First-principles data

DFT (LDA) run on intermetallic PtAg2Au2 in Cm, monoclinic finished: electronic DOS in a window of about ±0.2 eV centered on the Fermi energy = 0.319 states/eV per atom
OFR2 run on lithium hafnium chloride (LiHf2Cl6) in P-31m, trigonal finished: V/N = 20.7 Å3/atom
DFT (PBEsol) run on BaSr3Cd4Bi4S2 in Amm2, orthorhombic finished: V/N = 31.0 Å3/atom
r2SCAN+rVV10 run on HgClI in P2_1/m, monoclinic finished: minimum optical phonon frequency ω_min at the Γ point (imaginary modes negative) = 28.69 cm⁻¹